| crystal | symmetry | method | result |
|---|---|---|---|
| tetragonal CdSb$_2$ | #96 | DFT-HSE06 | calculated least direct gap 1.20 eV; calculated band gap with spin-orbit coupling 1.13 eV; calculated least direct gap with spin-orbit coupling 1.13 eV |
| C6H10N8S2 | C2/c | DFT-HSE06 | calculated least direct gap 5.10 eV; calculated band gap with spin-orbit coupling 5.00 eV |
| monoclinic C$_5$H$_8$AgBrN$_2$ | #12 | DFT-HSE06 | calculated least direct gap 3.85 eV; calculated band gap with spin-orbit coupling 3.61 eV |
| K2ReF8 | Pnma | DFT-HSE06 | calculated least direct gap 4.17 eV |
| C9H7CrNO3 | P-1 | r2SCAN+rVV10 | calculated least direct gap 3.20 eV |
| cubic MnRb$_2$F$_6$ | #225 | DFT-HSE06 | calculated least direct gap 5.74 eV |
| AgPb2BrCl4 | C2/m | DFT-HSE06 | calculated least direct gap 4.05 eV; calculated band gap with spin-orbit coupling 3.17 eV; calculated least direct gap with spin-orbit coupling 3.39 eV |
| triclinic MnAg$_7$F$_{12}$ | #2 | DFT-HSE06 | calculated least direct gap 0.51 eV |